1. GaAl2BP4 (P3m1): PBE calculated density 2.890 g/cm3, avg. NN distance rNN 2.230 angstrom, length of lattice vector a 3.713 angstrom, cell parameter along the c axis 12.43 angstrom, average P-site bond length (first coordination sphere) 2.288 angstrom